Q: What does rev-vdW-DF2 give for the band of the Si-O stretch of OH bonded to Si (mixed with the bend of OH bonded to Si; motion of the slab's own bonds; the higher in wavenumber of 2 such; one mode per cell) at the reacting site before the step O-SiMe3* + SiH(NMe2)3 → O-SiH(NMe2)2* + SiMe3(NMe2) (earlier: SiMe3(NMe2) binds at O-H and loses NMe2 as HNMe2) on (101)-oriented alpha-cristobalite SiO₂ with 4.9 Q3 Si-OH surface sites per nm² (1.6 nm² cell) (remark: such values missed their lab check in r2SCAN+rVV10)?
A: The ν̃_harm is 928 cm^-1.